Q: What does PBEsol ΔSCF on r2SCAN+rVV10 geometries give for a surface Zn atom (bonded to 3 O, and to Cl of the adsorbate; 1.7 Å below the adsorbate-free surface's top heavy atom) beside intact adsorbed Si2Cl6 on clean amorphous InGaZnO₄ (adsorbate coverage of 0.86 per nm²) (remark: its lab check passed, but had no case like this; one small patch, and a learned potential made the glass; its calibration, in a metal, may not carry over; at best metastable, as a reacted form is lower)?
A: The core-level Zn 2p3/2 binding energy (from the vacuum level of the adsorbate-free surface, calibrated to one measured line) is 1027.45 eV.